First-principles data

INT-2 in the H2O2-driven aqueous oxidation of the In-P bond of In(OH)2(H2O)-PH2 representing InP (no further explicit waters, etchant at 1 mol/L, multistep oxidation; at this point: with the bond whole and a new group other than water on the metal) was studied in B3LYP-D4/C-PCM, where its In–P_LG distance (LG: leaving group) equals 2.733 Å.
originally adsorbate-free Ge(100) with buckled dimer rows in p(2×2) order, with 4.7 I nm⁻² added by adsorption (cell area 1.28 nm²) was studied in r²SCAN+rVV10 (remark: from a provisional projection), where its average ICOHP of the I-Ge bonds for added I coordinated to 1 Ge equals -5.17 eV and its ICOBI bond index of the I–Ge bonds, averaged over added I with Ge coordination number 1 equals 0.96.